La4AgGa12 (Im-3m) by r2SCAN meta-GGA -> wavelength (dip in reflectance) 650 nm, reflectance (dip in reflectance) 65 %
Ca2YZn2 (P4/mbm) by r2SCAN meta-GGA -> wavelength (dip in reflectance) 520 nm, reflectance (dip in reflectance) 60 %
HfPd6Bi (P4/mmm) by r2SCAN meta-GGA -> wavelength (dip in reflectance) 630 nm, reflectance (dip in reflectance) 53 %
BaRh2In (P63/mmc) by r2SCAN meta-GGA -> wavelength (dip in reflectance) 650 nm, reflectance (dip in reflectance) 43 %
TiRhZn2 (P21/m) by r2SCAN meta-GGA -> wavelength (dip in reflectance) 470 nm, reflectance (dip in reflectance) 48 %
SrHg2 (P6/mmm) by r2SCAN meta-GGA -> wavelength (dip in reflectance) 410 nm, reflectance (dip in reflectance) 30 %
YAu5 (P-62m) by r2SCAN meta-GGA -> wavelength (dip in reflectance) 440 nm, reflectance (dip in reflectance) 37 %
Hg (Cmmm) by r2SCAN meta-GGA -> wavelength (dip in reflectance) 690 nm, reflectance (dip in reflectance) 27 %
EuNpO4 (R-3m) by r2SCAN+U -> wavelength (dip in reflectance) 510 nm, reflectance (dip in reflectance) 19 %
LaSbO (C2/m) by r2SCAN meta-GGA -> wavelength (dip in reflectance) 600 nm, reflectance (dip in reflectance) 27 %
Y3AgAu2Zn2In (Amm2) by r2SCAN meta-GGA -> wavelength (dip in reflectance) 420 nm, reflectance (dip in reflectance) 46 %
Sc4CNS2 (P2/m) by r2SCAN meta-GGA -> wavelength (dip in reflectance) 390 nm, reflectance (dip in reflectance) 27 %
La2Pt3AuAs4 (P-4m2) by r2SCAN meta-GGA -> wavelength (dip in reflectance) 650 nm, reflectance (dip in reflectance) 43 %
Hf2AlSn3 (Amm2) by r2SCAN meta-GGA -> wavelength (dip in reflectance) 540 nm, reflectance (dip in reflectance) 52 %
Tl4PbCdO8 (R3m) by r2SCAN meta-GGA -> wavelength (dip in reflectance) 650 nm, reflectance (dip in reflectance) 6 %
Sr2AuIn (P21/m) by r2SCAN meta-GGA -> wavelength (dip in reflectance) 410 nm, reflectance (dip in reflectance) 29 %